Calculated properties

Within r2SCAN+rVV10 shifted to the HSE06 gap, Fr2NaYbCl6 [Fm-3m, no. 225] is found to have a refractive index at long wavelengths of 1.65, an electronic permittivity of 2.71, a refractive index at 589 nm of 1.67, a Abbe number of 42, an onset of direct absorption at 1 per μm of 3.73 eV and a computed onset above band gap of 0.06 eV. Within r2SCAN+rVV10 shifted to the HSE06 gap, Ba5In4Sb6 [Pmmn, no. 59] is found to have a refractive index at long wavelengths of 3.54, an electronic permittivity of 12.5, a refractive index at 589 nm of 4.24, a birefringence at long wavelengths of 0.133, a birefringence at 589 nm of 1.099 and an onset of direct absorption at 1 per μm of 1.08 eV. Within r2SCAN+rVV10 shifted to the HSE06 gap, K2Ag2NpSe4 [C2/m, no. 12] is found to have a refractive index at long wavelengths of 2.51, an electronic permittivity of 6.32, a refractive index at 589 nm of 2.85, a birefringence at long wavelengths of 0.269, a birefringence at 589 nm of 0.485 and an onset of direct absorption at 1 per μm of 1.67 eV. MnOSe [Pnma] was studied in r2SCAN+rVV10 shifted to the HSE06 gap, where its refractive index at long wavelengths equals 3.39, its electronic permittivity equals 11.5, its refractive index at 589 nm equals 4.52, its birefringence at long wavelengths equals 0.926, its birefringence at 589 nm equals 2.142 and its onset of direct absorption at 1 per μm equals 1.58 eV. Within r2SCAN shifted to the HSE06 gap, RbBePO4 [Pna21] is found to have a refractive index at long wavelengths of 1.57, an electronic permittivity of 2.45, a refractive index at 589 nm of 1.57, a birefringence at long wavelengths of 0.009, a birefringence at 589 nm of 0.009 and a Abbe number of 90. Within r2SCAN shifted to the HSE06 gap, ZrV2Se4 [Cm, no. 8] is found to have a refractive index at long wavelengths of 3.38, an electronic permittivity of 11.4, a refractive index at 589 nm of 3.57, a birefringence at long wavelengths of 0.195, a birefringence at 589 nm of 0.732 and an onset of direct absorption at 1 per μm of 1.20 eV. C11H13N3O9Zn [P-1, no. 2] was studied in r2SCAN+rVV10 shifted to the HSE06 gap, where its refractive index at long wavelengths equals 1.69, its electronic permittivity equals 2.87, its refractive index at 589 nm equals 1.73, its birefringence at long wavelengths equals 0.289, its birefringence at 589 nm equals 0.319 and its Abbe number equals 28. Within r2SCAN+U shifted to the HSE06 gap, AgNiF6 [P21/c, no. 14] is found to have a refractive index at long wavelengths of 2.45, an electronic permittivity of 5.98, a refractive index at 589 nm of 3.71, a birefringence at long wavelengths of 0.122, a birefringence at 589 nm of 0.416 and an onset of direct absorption at 1 per μm of 2.11 eV. Within r2SCAN shifted to the HSE06 gap, Li6B4O9 [P21/c, no. 14] is found to have a refractive index at long wavelengths of 1.55, an electronic permittivity of 2.41, a refractive index at 589 nm of 1.56, a birefringence at long wavelengths of 0.098, a birefringence at 589 nm of 0.102 and a Abbe number of 74. Within r2SCAN shifted to the HSE06 gap, SrCaMnS3 [Pnma, no. 62] is found to have a refractive index at long wavelengths of 2.24, an electronic permittivity of 5.02, a refractive index at 589 nm of 2.35, a birefringence at long wavelengths of 0.027, a birefringence at 589 nm of 0.040 and a Abbe number of 15. Within r2SCAN+U shifted to the HSE06 gap, FeV(PO4)2F2 [P-1, no. 2] is found to have a refractive index at long wavelengths of 2.12, an electronic permittivity of 4.51, a refractive index at 589 nm of 2.38, a birefringence at long wavelengths of 0.403, a birefringence at 589 nm of 0.660 and an onset of direct absorption at 1 per μm of 2.58 eV. Within r2SCAN+rVV10 shifted to the HSE06 gap, K2MnZr2Se6 [C2/m, no. 12] is found to have a refractive index at long wavelengths of 2.61, an electronic permittivity of 6.83, a refractive index at 589 nm of 3.33, a birefringence at long wavelengths of 0.398, a birefringence at 589 nm of 1.247 and an onset of direct absorption at 1 per μm of 1.95 eV. Within r2SCAN shifted to the HSE06 gap, NaAgV2O4F4 [P2/c, no. 13] is found to have a refractive index at long wavelengths of 2.11, an electronic permittivity of 4.45, a refractive index at 589 nm of 2.26, a birefringence at long wavelengths of 0.187, a birefringence at 589 nm of 0.262 and a Abbe number of 8.2. Tl2PaBr4Cl2 [C2/m, no. 12] was studied in r2SCAN+rVV10 shifted to the HSE06 gap, where its refractive index at long wavelengths equals 1.94, its electronic permittivity equals 3.77, its refractive index at 589 nm equals 1.99, its birefringence at long wavelengths equals 0.038, its birefringence at 589 nm equals 0.041 and its Abbe number equals 28. Within r2SCAN+U shifted to the HSE06 gap, BaGaUO5 [C2/c, no. 15] is found to have a refractive index at long wavelengths of 1.90, an electronic permittivity of 3.62, a refractive index at 589 nm of 1.94, a birefringence at long wavelengths of 0.038, a birefringence at 589 nm of 0.041 and a Abbe number of 36. Pr2Pd2O7 [Fd-3m, no. 227] was studied in r2SCAN shifted to the HSE06 gap (remark: 4f levels left out), where its refractive index at long wavelengths equals 2.64, its electronic permittivity equals 6.96, its refractive index at 589 nm equals 2.88, its onset of direct absorption at 1 per μm equals 2.79 eV, its computed onset above band gap equals 0.66 eV and its onset of direct absorption at 10 per μm equals 3.13 eV. Tl3LaTb2Se6 [C2/m, no. 12] was studied in r2SCAN+rVV10 shifted to the HSE06 gap, where its refractive index at long wavelengths equals 2.72, its electronic permittivity equals 7.40, its refractive index at 589 nm equals 2.98, its birefringence at long wavelengths equals 0.061, its birefringence at 589 nm equals 0.083 and its onset of direct absorption at 1 per μm equals 2.79 eV. Within r2SCAN+rVV10 shifted to the HSE06 gap, RbAgYBr6 [C2] is found to have a refractive index at long wavelengths of 2.01, an electronic permittivity of 4.02, a refractive index at 589 nm of 1.77, a birefringence at long wavelengths of 0.344, a birefringence at 589 nm of 0.541 and an onset of direct absorption at 1 per μm of 1.26 eV. Within r2SCAN+rVV10 shifted to the HSE06 gap, C5H5N3O [P21/c, no. 14] is found to have a refractive index at long wavelengths of 1.75, an electronic permittivity of 3.08, a refractive index at 589 nm of 1.79, a birefringence at long wavelengths of 0.311, a birefringence at 589 nm of 0.337 and a Abbe number of 29. Within r2SCAN shifted to the HSE06 gap, PtBe5 [F-43m, no. 216] is found to have a refractive index at long wavelengths of 4.33, an electronic permittivity of 18.7, a refractive index at 589 nm of 5.21, an onset of direct absorption at 1 per μm of 1.07 eV, a computed onset above band gap of 0.75 eV and an onset of direct absorption at 10 per μm of 1.56 eV. Cs2NaVS4 [P21/m] was studied in r2SCAN+rVV10 shifted to the HSE06 gap, where its refractive index at long wavelengths equals 2.15, its electronic permittivity equals 4.60, its refractive index at 589 nm equals 2.36, its birefringence at long wavelengths equals 0.036, its birefringence at 589 nm equals 0.050 and its onset of direct absorption at 1 per μm equals 2.70 eV. A-type yttrium oxide [P-3m1, no. 164] was studied in r2SCAN shifted to the HSE06 gap, where its refractive index at long wavelengths equals 1.98, its electronic permittivity equals 3.91, its refractive index at 589 nm equals 2.01, its birefringence at long wavelengths equals 0.046, its birefringence at 589 nm equals 0.047 and its Abbe number equals 43. Experiment gives Y2O3 (Ia-3) a refractive index of 1.92 (mean index) and an electronic permittivity of 3.72 (square of refractive index). Rb4Y3NpS8 [R-3m, no. 166] was studied in r2SCAN+rVV10 shifted to the HSE06 gap, where its refractive index at long wavelengths equals 2.18, its electronic permittivity equals 4.74, its refractive index at 589 nm equals 2.40, its birefringence at long wavelengths equals 0.168, its birefringence at 589 nm equals 0.377 and its onset of direct absorption at 1 per μm equals 1.91 eV. Within r2SCAN+rVV10 shifted to the HSE06 gap, C4H5LiO2 [C2/c, no. 15] is found to have a refractive index at long wavelengths of 1.64, an electronic permittivity of 2.69, a refractive index at 589 nm of 1.67, a birefringence at long wavelengths of 0.305, a birefringence at 589 nm of 0.345 and a Abbe number of 30.